Task: estimate the transition-state theory on r²SCAN+rVV10 (no better than guessing on published processes) result for the initial uptake of Hf(NO3)4 after the inhibitor acetic acid (100 Pa; a layer with a one-molecule gap in each cell wherever it stays) on clean W(110) vs. amorphous SiO2 with 4.1 OH/nm² (10 Pa precursor partial pressure) (remark: this method missed its lab check on sticking probabilities; first steps on ideal surfaces, not a film's selectivity; one patch of a glass that a learned potential made; the slab has a lower form; this approach missed its lab check on selectivity; uptake on W(110) is rough).
Answer: log10 of the W(110)/SiO2 uptake rate ratio at 250 °C 1.4